Computed values

[DD-PBE0 on HSE06 geometries] wurtzite GaN [P63mc], interstitial Ag, charge +2, spin 1/2, about Cs symmetry, nucleus: Ga with 4 N at 1.94 to 1.96 Å, 2.68 Å from the atom with the most spin (remark: the isotropic part lacks core polarization): A_iso(⁶⁹Ga) = -19.6 MHz, Ga-69 dipolar hyperfine constant A_dip (A∥ = A_iso + 2A_dip) = 0.34 MHz